We ran DFT (PBE) on Cd3STe2 (I-4m2, no. 119) and found that its atomic volume is 32.6 A^3/atom.

When D022 NbAl3 (I4/mmm) is calculated with r2SCAN meta-GGA (remark: doubtful), the phonon resistivity ρ_ph perpendicular to c at T = 300 K is 22.46 μΩ cm, the phonon-limited resistivity along the c axis at 300 K is 20.52 μΩ cm, the total EPC strength λ is 0.067 and the electronic mean free path at T = 300 K is 49.41 nm.

When Ti2ZrN3 (P-3m1, no. 164) is calculated with r2SCAN meta-GGA, the atomic volume is 10.3 A^3/atom.

When AuCuIn (F-43m) (on the lattice of AuAgIn) is calculated with DFT (PBE), the near-Fermi-level density of states (DOS, window half-width ≈ 0.2 eV) is 0.428 states/eV per atom and the avg. Fermi velocity v_F is 10.18 10⁵ m/s.